{"compound": "cyclo[C(CCH)CHCH(O)CHCHCH]* + * → cyclo[C(CC)CHCH(O)CHCHCH]* + H* over Mo(111)", "method": "r2SCAN+rVV10//rev-vdW-DF2", "remark": "the same calculation in rev-vdW-DF2 missed its lab check", "activation barrier relative to the adsorbed reactant [eV]": 0.29}
{"compound": "reaction CH3C(CH2)CHC(CH3)CH2O* → dmpd* + O* on Ru(10-11)", "system": "dmpd: 2,4-dimethylpentadienyl", "method": "rev-vdW-DF2", "remark": "this method missed its lab check", "activation barrier relative to the adsorbed reactant [eV]": 0.64}